Calculated properties

r²SCAN gives an O atom (bonded to 3 Ga; 2.37 Å from the defect) at interstitial H (charge -1; as H on metal; nearest metals Ga at 1.5 Å, Ga at 2.5 Å, Ga at 2.8 Å, Ga at 3.0 Å and Ga at 3.1 Å) in amorphous gallium zinc oxide with an atomic Ga:Zn ratio of 2:1 (remark: not checked against measurements; a learned potential made the glass; usually not the lowest form at this charge; without the cell's charged background, about 0.2 eV higher per unit of positive charge; with the core hole its sign may differ) an initial-state O 1s binding-energy shift (relative to its element's mean in the defect-free film) of 0.49 eV and an initial-state O 1s binding-energy shift (relative to the same atom without the defect) of -0.02 eV.
rev-vdW-DF2 gives AlCl3 adsorbed on Al-terminated θ-CuAl2(001) precovered with 2.2 dmap per nm² (1.83 nm² cell, dmap: 1-dimethylamino-2-propoxide) (remark: the surface itself rearranges; the layer rearranges into a higher form than its reference, and a lower one may exist) a work function change on adsorption of 0.66 eV and a highest harmonic wavenumber of the adsorbate of 409 cm-1.
DD-PBE0 on HSE06 geometries predicts that N on O's site next to N on O's site in HfZrO4 in Pc (polar orthorhombic phase, Hf and Zr in alternate (001) planes, charge -1, spin 1/2, on the O site with 2 Hf and 1 Zr at a mean 2.11 Å and the O site with 2 Hf and 2 Zr at a mean 2.19 Å, about C1 symmetry) (remark: this charge is never the stable one) has a net spin on all the Hf atoms of 0.00 electrons, a net spin on all the N atoms of 0.87 electrons, a net spin on all the O atoms of 0.14 electrons and a net spin on all the Zr atoms of -0.01 electrons.
r2SCAN with semicore states predicts that an O atom (bonded to 3 In and 1 Zn at 2.02 to 2.30 Å) in amorphous indium zinc oxide with an atomic In:Zn ratio of 5:1 (undefected host, quenched structure no. 5) (remark: such values missed their lab check; a learned potential made the glass) has a quadrupole coupling C_Q of ¹⁷O of -2.33 MHz.
HSE06 on r2SCAN geometries gives an O atom (bonded to 1 In, 2 Ga and 1 Zn; 3.57 Å from the defect) at interstitial H (charge -1; as H on metal; nearest metals Ga at 1.6 Å, Ga at 2.7 Å, Ga at 2.9 Å, Zn at 3.2 Å and Zn at 3.4 Å) in non-crystalline In–Ga–Zn oxide with [In]:[Ga]:[Zn] = 1:2:1 (remark: such values missed their lab check; a learned potential made the glass; usually not the lowest form at this charge) a quadrupole coupling C_Q of ¹⁷O of -1.23 MHz.
PBEsol on HSE06 geometries gives Zn_Si in 3C-SiC (3C polytype, charge -1, spin 1/2, about C3v symmetry, nucleus: Zn with 4 C at 2.01 to 2.19 Å, part of the defect, 2.19 Å from the atom with the most spin) a quadrupole coupling eQVzz/h of ⁶⁷Zn of 43.9 MHz and a net spin on the atom (in its Voronoi cell) of 0.078 electrons.
r2SCAN molecular dynamics predicts that the recoil ejection of OH from the surface of amorphous SiO2 with 2.1 OSiMe3 and 2.1 OH groups per nm² (8.33 eV center-of-mass recoil of OH along the outward normal, with its O atom 4.09 Å below the highest atom and 1 O-Si bond to the substrate, cell area 1.45 nm², T = 0 K, one trajectory) (remark: may be off, as the trajectory didn't conserve energy well; a learned potential made the glass) has a force pulling the OH back (at 5.64 fs) of 3.51 eV/Å, a force pulling the OH back (at 11.57 fs) of 4.00 eV/Å, a force pulling the OH back (at 19 fs) of 3.60 eV/Å, a force pulling the OH back (at 27.68 fs) of 2.98 eV/Å, a force pulling the OH back (at 42.63 fs) of 1.55 eV/Å and a force pulling the OH back (at 68.13 fs) of 0.76 eV/Å.
LAK on r2SCAN geometries gives an In atom (bonded to 5 O; to 6 O without the defect; 1.80 Å from the defect) at an O vacancy with one H 3.7 Å away (charge -1; as H on metal; the missing O was bonded to 1 In and 2 Zn; the metals nearest to the vacant site are Zn at 1.7 Å, In at 1.8 Å, Zn at 1.8 Å, Zn at 3.0 Å and In at 3.4 Å) in amorphous indium zinc oxide with an atomic In:Zn ratio of 2:1 (remark: such values missed their lab check, which had only other elements; a learned potential made the glass; it may ionize in a larger cell; metals trap two of the electrons, and in HSE06 such forms are almost never as stable as charge +1) a quadrupole coupling C_Q of ¹¹⁵In of 176 MHz.
PBEsol on r2SCAN+rVV10 geometries predicts that a MgO/ZnO superlattice (rock salt, (110) orientation) (alternating layers 1 and 1 cation planes thick, unstressed, P4/mmm structure, pseudocubic setting with a ≤ b) (remark: not checked against measurements) has a mean Born effective charge of O along a of -2.18 e, a mean Born effective charge of O along b of -2.18 e and a mean Born effective charge of O along c of -2.19 e.
r2SCAN with a full core hole predicts that an O atom (neighbours In at 2.04 Å (which has 5 O), In at 2.05 Å (6 O), In at 2.16 Å (5 O)) in amorphous indium gallium oxide with an atomic In:Ga ratio of 1:1 (undefected host, quenched structure no. 6, broadening width 1 eV, energies corrected to reproduce the experimental peak in ZnO) (remark: such values missed their lab check; a learned potential made the glass) has an onset of the O K-edge absorption (where the cross-section reaches 0.25 Mb) of 531.36 eV, a centroid of the O K-edge absorption (over 528 to 548 eV) of 538.65 eV, a peak energy of the O K-edge absorption (1st of 5 peaks) of 532.9 eV, a peak energy of the O K-edge absorption (2nd of 5 peaks) of 535.1 eV, a peak energy of the O K-edge absorption (3rd of 5 peaks) of 537.0 eV and a peak energy of the O K-edge absorption (4th of 5 peaks) of 540.4 eV.
r2SCAN ΔSCF on r2SCAN+rVV10 geometries predicts that an O atom (bonded to C and Ti, and to Cu of the surface; one of 2 alike) of intact adsorbed Ti(OMe)4 on bare Cu(111) (coverage 1.14 per nm²) (remark: its lab check passed, but had no case like this) has a core-level O 1s binding energy (from the Fermi level, calibrated to one measured line) of 531.63 eV.
r2SCAN+rVV10 predicts that a freestanding (100)-oriented tetragonal HfO2 (P42/nmc) thin film with a thickness of 8 cation layers (indices w.r.t. 3.6×3.6×5.2 Å cell, 2×1 in-plane repeat, clean) (remark: this method missed its lab check; it may have no barrier to the lower form; only metastable) has a change from the bulk in the spacing between cation layers 1 and 2 (counted from the face with the higher vacuum level) of -9.6 %, a change from the bulk in the spacing between cation layers 2 and 3 (counted from the face with the higher vacuum level) of 7.6 %, a change from the bulk in the spacing between cation layers 3 and 4 (counted from the face with the higher vacuum level) of -0.9 %, a change from the bulk in the spacing between cation layers 4 and 5 (counted from the face with the higher vacuum level) of 2.3 %, a change from the bulk in the spacing between cation layers 5 and 6 (counted from the face with the higher vacuum level) of -1.5 % and a change from the bulk in the spacing between cation layers 6 and 7 (counted from the face with the higher vacuum level) of 8.5 %.
PBEsol on r2SCAN+rVV10 geometries predicts that a ferroelectric Pca2_1 Hf0.5Zr0.5O2(001) film sandwiched between Ta-terminated TaN(111) electrodes under short-circuit conditions (8 cation planes thick, ordered alloy, rock-salt TaN strained to fit the film, abrupt single-domain model, polarization counted from cubic fluorite, with 1 O removed for each outermost cation at its top interface, polarized away from the top interface) (remark: not checked against measurements; an electrode reconstructed in the reference capacitor) has a shift of the top interface's electron barrier from the stoichiometric interface's of 0.44 eV.
PBE0-D4//rev-vdW-DF2 gives solid C9H19BN2 (SMILES [BH3-]c1n(C(C)C)cc[n+]1C(C)C) (molecular crystal, space group P21/c, 4 formula units per primitive cell) (remark: the same calculation in rev-vdW-DF2 missed its lab check on differences between like compounds) a static sublimation energy (no vibrations) of 103.4 kJ/mol, a sublimation enthalpy at 298 K of 97.1 kJ/mol and a D4 dispersion part of the static sublimation energy of 80.1 kJ/mol.
ωB97M-V/SMD//B3LYP-D4 predicts that SiF3–Ge(SiH3)3 + H2O (aqueous Si–Ge cleavage, SiGe cluster model) (associative mechanism, in pure water, 3 extra water molecules treated explicitly) (remark: this method missed its lab check) has an electronic energy of the reactant complex relative to the separated reactants of -27.7 kJ/mol, an electronic energy of the first transition state relative to the separated reactants (Si-O forms and H transfer) of 8.9 kJ/mol, an electronic energy of the first intermediate relative to the separated reactants (adduct) of -47.9 kJ/mol, an electronic energy of the second transition state relative to the separated reactants (Si-Ge breaks) of 2.3 kJ/mol, an electronic energy of the second intermediate relative to the separated reactants (with the bond broken and a new group on the center) of -7.4 kJ/mol and an electronic energy of the third transition state relative to the separated reactants (H transfer) of -1.1 kJ/mol.
PBEsol gives Al0.75Sc0.25N (wurtzite), Zr content 6.25% of cation sites, compensating cation vacancies 2.08% of cation sites ((0001)-oriented film at -1% epitaxial strain, biaxial, one Al32Sc12Zr3N48 special quasirandom structure, uniform switching through the hexagonal layered (h-BN-type) phase) (remark: not checked against measurements) a switching barrier of 215.2 meV per formula unit, an energy of the reversed state relative to the start, with the dopants left in place of 8.7 meV per formula unit and a spontaneous polarization (half the charge switched along c) of 106.5 μC/cm².
r²SCAN gives carbon substituted for silicon near the interface of SiO2 with the (1-100) face of 4H-SiC (site with 1 C and 3 O neighbors in amorphous SiO2, 0.3 Å away from interface 1) (remark: one site in one model; shallow levels aren't counted; includes a wider rearrangement of the stack; involves a charge that breaks a bond of the interface's own) a stable charge with the Fermi level at the VBM of 4H-SiC of 0.00 e and a stable charge with the Fermi level at the CBM of 4H-SiC of -2 e.
r²SCAN predicts that an O atom (bonded to 4 In; 3.41 Å from the defect) at an O vacancy holding one H (charge -1; as H on metal; the missing O was bonded to 4 In; nearest metals In at 2.1 Å, In at 2.1 Å, In at 2.5 Å, In at 2.6 Å and In at 2.8 Å) in non-crystalline In–Ga–Zn oxide with [In]:[Ga]:[Zn] = 3:1:1 (remark: such values missed their lab check; a learned potential made the glass; it may ionize in a larger cell; metals trap two of the electrons, and in HSE06 such forms are almost never as stable as charge +1) has a quadrupole coupling C_Q of ¹⁷O of -2.45 MHz and a field-gradient asymmetry η of 0.13.
rev-vdW-DF2 predicts that an ordered monolayer of the amine C4H11N (R-NH2 → RNH2*, R = butyl) on β-Mo2N, clean (001) surface (3.69 molecules/nm², 2 per cell) (remark: this kind of calculation missed its lab check; r2SCAN+rVV10's magnetism here may be an artefact; such tilts were far too large) has a mean tilt of the tails from the surface normal of 41.5 degrees.
HSE06 on r2SCAN geometries predicts that a Ga atom (bonded to 4 O and 1 H; to 4 O without the defect; 1.76 Å from the defect) at an O vacancy holding two H (charge +2; as one H on metal and a hydroxyl; the missing O was bonded to 2 In and 2 Ga; nearest metals Ga at 1.8 Å, Ga at 1.9 Å, In at 2.7 Å, In at 3.2 Å and Ga at 3.5 Å) in amorphous In-Ga oxide (In:Ga = 2:1) (remark: such values missed their lab check; a learned potential made the glass; includes a lasting rearrangement of the glass) has a quadrupole coupling C_Q of ⁷¹Ga of 15.5 MHz.
r²SCAN gives a Si vacancy near the SiO2/relaxed Si0.25Ge0.75(001) interface (2.4 Å into Si0.25Ge0.75 from interface 1, local environment 2 Ge + 2 Si) (remark: one site in one model; one charge is only metastable; the defect moves or rebonds away from this site; its rebonding leaves an atom further out short of a bond; not converged with the cell's size; the same calculation in HSE06 missed its lab check) a transition level above valence band of Si0.25Ge0.75 (-3/-4) of 0.65 eV.
HSE06 on r2SCAN geometries predicts that an In atom (bonded to 6 O; 2.82 Å from the defect) at an O vacancy with one H 2.3 Å away (charge -1; as H on metal; the missing O was bonded to 4 In; the metals nearest to the vacant site are Ga at 1.6 Å, In at 2.2 Å, In at 2.3 Å, In at 2.6 Å and In at 3.7 Å) in amorphous indium gallium oxide with an atomic In:Ga ratio of 3:1 (remark: such values missed their lab check, which had only other elements; a learned potential made the glass; it may ionize in a larger cell; metals trap two of the electrons, and in HSE06 such forms are almost never as stable as charge +1) has a quadrupole coupling C_Q of ¹¹⁵In of 138 MHz.
r²SCAN gives an O atom (bonded to 2 In, 1 Ga and 1 Zn; 3.36 Å from the defect) at interstitial H (charge +1; as a hydroxyl; nearest metals Ga at 2.4 Å, Zn at 2.4 Å, Zn at 2.6 Å, In at 2.6 Å and In at 2.7 Å) in non-crystalline In–Ga–Zn oxide with [In]:[Ga]:[Zn] = 3:2:1 (remark: not checked against measurements; a learned potential made the glass; without the cell's charged background, about 0.2 eV higher per unit of positive charge; with the core hole its sign may differ) an initial-state O 1s binding-energy shift (relative to its element's mean in the defect-free film) of -0.08 eV and an initial-state O 1s binding-energy shift (relative to the same atom without the defect) of 0.22 eV.
r2SCAN+rVV10 gives α-PbO2-type TiO2 with 2 W for Ti and 1 Ti vacancy in 16 formula units (stress-free C2 structure, lowest-energy arrangement identified) (remark: not checked against measurements; the α-PbO2-type cell's phonons weren't tested) a shortest lattice constant of 4.538 Å, a middle lattice constant of 4.927 Å, a longest lattice constant of 5.518 Å, a volume per formula unit of 30.84 Å³ and a largest displacement from an ideal site of 0.29 Å.
r2SCAN ΔSCF on r2SCAN+rVV10 geometries gives an Al atom (bonded to 2 C and Cl, and to F of the surface) of intact adsorbed AlMe2Cl on AlN(0001), with three F for every four top Al atoms (coverage 1.00 per nm²) (remark: its lab check passed, but had no case like this; the slab has an unscreened polarization field; the slab's own field lowers the top's lines by roughly 0.55 eV against the substrate's; at best metastable, as a reacted form is lower; a bond of the surface opens) a core-level Al 2p3/2 binding-energy shift (relative to the substrate's own line) of 1.13 eV and an initial-state part of the Al 2p3/2 shift (relative to the substrate's own line) of 0.52 eV.
r2SCAN with semicore states gives an O atom (bonded to 4 Zn at 1.93 to 2.15 Å) in amorphous Ga-Zn oxide (Ga:Zn = 1:1) (defect-free, quenched sample 6) (remark: such values missed their lab check; a learned potential made the glass) a quadrupole coupling C_Q of ¹⁷O of -3.34 MHz.
HSE06 predicts that interstitial O near the interface of orthorhombic Hf0.5Zr0.5O2(100) on amorphous SiO2 (0.5 Å into the amorphous SiO2 from interface 2, bonded to 1 O + 1 Zr at charge 0, bonded to 1 Hf + 1 Si + 1 Zr at charge -2) (remark: one site in one model; this method missed its lab check) has a transition level above valence band of orthorhombic Hf0.5Zr0.5O2 (0/-2) of 1.67 eV, a transition level below conduction band of orthorhombic Hf0.5Zr0.5O2 (0/-2) of 3.90 eV, a transition level above valence band of amorphous SiO2 (0/-2) of 2.13 eV and a transition level below conduction band of amorphous SiO2 (0/-2) of 5.34 eV.
DD-r2SCAN predicts that Au on Si's site next to Sn on Si's site in diamond cubic Si in Fd-3m (in its lowest form at each charge) (remark: the spin is unsure) has a lowest principal value of the elastic dipole (positive if it expands the crystal) (charge 0) of -0.4 eV, a middle principal value of the elastic dipole (positive if it expands the crystal) (charge 0) of 8.8 eV and a highest principal value of the elastic dipole (positive if it expands the crystal) (charge 0) of 16.9 eV.
PBEsol predicts that the band of the bend of CH bonded to two C and Ru (the 2nd highest in wavenumber of 6 such; one mode per cell) at the reacting site after the step RuCp2 → Ru(C5H5)* + C5H5* on bare Mo(110) (1.1 nm² cell) (remark: not checked against measurements; the product may have lower forms) has an infrared intensity (per cell, field normal to the surface) of 0.0 km/mol.
r²SCAN predicts that Fe on Ga's site next to interstitial H in beta-Ga2O3 in C2/m (on the Ga site with 6 O neighbours at a mean 2.00 Å, net spin 4 μB at charge +2 and 5 μB at charge +1) (remark: the pair isn't bound at some charges; such values missed their lab check) has an effective phonon energy (charge +2, along the +2/+1 configuration coordinate) of 40 meV, a relaxation energy (charge +1, from the geometry of charge +2) of 1.10 eV, a Huang Rhys factor (charge +1, from the geometry of charge +2) of 23, an effective phonon energy (charge +1, along the +2/+1 configuration coordinate) of 41 meV and an emission width at 0 K (electron capture at charge +2) of 0.59 eV.
r2SCAN+rVV10 predicts that the band of the skeletal bend at Zr bonded to six O (mixed with the skeletal bend at Zr bonded to seven O; symmetric Hf-O stretch of O bonded to Hf and two Zr; one mode per cell) at the reacting site after the step O-H* + HfCl4 → O-HfCl3* + HCl on hydroxylated (001) face of monoclinic-phase ZrO2 with bridge-bonded OH at an areal density of 7.5 nm⁻² (simulation cell of 1.1 nm²) (remark: not checked against measurements; the product may have lower forms) has an infrared intensity (per cell, field normal to the surface) of 94 km/mol.
rev-vdW-DF2 predicts that the reaction Ni(PF3)* → Ni* + PF3* on Al-terminated Ni2Al3(10-11) (remark: this method missed its lab check; the barrier may be too low, as DFT didn't follow the whole path; an earlier saddle may be higher) has an activation barrier from the adsorbed reactant of 0.94 eV.